a Pca2_1 HfO₂ (100) slab in vacuum (6 cation layers) (polar axis c, 1×2 cell, bare, doped with 2 La for Hf and 1 O vacancy per 51 Å² cell, dopants in the second cation layer) was studied in one-shot HSE06 on r2SCAN+rVV10 orbitals and geometries (remark: not checked against measurements; includes a move of the O vacancy to the surface), where its E_sol (from h-La₂O₃, releasing m-HfO₂) equals 0.459 eV per La.

Within LDA on r2SCAN+rVV10 geometries, a freestanding ZrO₂ membrane with (101) faces and 6 cation layers, derived from the tetragonal P42/nmc polymorph (indexed on a 3.6 × 3.6 × 5.2 Å cell, bare, doped with 1 La for Zr and 1 interstitial H per 45 Å² cell, dopants in the middle layers) (remark: not checked against measurements) is found to have a solution energy E_sol referenced to h-La₂O₃, H₂O and m-ZrO₂ of 0.152 eV per La and a magnitude of the change in the vacuum-level step ΔE_vac due to doping of 0.30 eV.